PBEsol ΔSCF on r2SCAN geometries predicts that a Zn-for-Cu substitution in cuprite red copper oxide (charge -1, atom: Cu with 2 O at 1.89 Å and 1 Zn at 2.48 Å, 2.5 Å from the defect) (remark: such values missed their lab check, which had only other elements; less sure, as charge may have moved towards the hole) has a Cu 2p BE shift vs. pristine crystal of -0.82 eV.